Task: estimate the PET-OMAD-S (machine-learned potential) result for Au$_4$Ag$_3$ [Immm].
Answer: Voigt–Reuss–Hill shear modulus 34.37 GPa, Hill Young's modulus E$_H$ 95.14 GPa, polycrystalline Poisson's ratio ν (Hill average) 0.384, polycrystalline longitudinal sound velocity 3.410 km s⁻¹, isotropic aggregate V$_S$ 1.480 km s⁻¹ and θ$_D$ from elastic constants 194.3 K